| crystal | symmetry | case | method | remark | result | experiment |
|---|---|---|---|---|---|---|
| MnPd2Co3 | C2/m | - | PBEsol | - | spin polarisation near the Fermi level -52.10 %; shear modulus (Hill average) 74.31 GPa; Young's modulus (Hill average) 196.9 GPa; largest spin moment on one atom 3.118 μB; Poisson's ratio (Hill average) 0.325; longitudinal speed of sound in a polycrystal 5.359 km/s | - |
| Pm2O3 | P-3m1 | - | PBEsol | - | electron effective mass 0.73 m_e | - |
| Mg2TaPt4Si3 | #115 | - | r2SCAN | doubtful | density of states within about 0.2 eV of the Fermi level 0.316 states/eV per atom | - |
| SbAlI6 | #12 | - | AK13 | doubtful | hole mass (harmonic mean over directions) 2.660 m_e | - |
| BaYSe2Cl | #123 | - | PET-MAD-S 1.6+D3(BJ) (machine-learned potential) | - | elastic constant C44 14.02 GPa; Poisson's ratio (Hill average) 0.278; longitudinal speed of sound in a polycrystal 4.333 km/s; transverse speed of sound in a polycrystal 2.402 km/s; elastic Debye temperature 253.3 K | - |
| Ti2N2O | #12 | - | HSE06 | - | calculated smallest direct gap 2.477 eV | - |
| TiMoCo3Al3 | #115 | - | PET-OMat-S (machine-learned potential) | - | formation energy -0.29 eV/atom | - |
| β-SnS | Cmcm | +0.8% uniaxial strain along [010] | LDA | doubtful: the gap is so narrow that the bands may be crossed or inverted | calculated smallest direct gap 0.660 eV | unstrained SnS (orthorhombic, Pnma): smallest direct gap = 1.3 eV |